r²SCAN predicts that CaBi2ZrO6 in R3 has an elastic constant (C11) of 133 GPa, an elastic constant (C12) of 88.2 GPa, an elastic constant (C13) of 27.9 GPa, an elastic constant (C33) of 87.6 GPa, an elastic constant (C44) of 27.3 GPa and an elastic constant (C14) of 14.0 GPa.